Computed values

At the HSE06 level, Zn substituting for Mg in Mg3La3Au2In (space group P31m) (1 in 9) shows a density of states within about 0.4 eV of the Fermi energy of 0.617 states/eV per atom.
According to SevenNet-l3i5 (machine-learned potential), Ba3La3YO9 (space group R3) has a volume of 20 Å3/atom.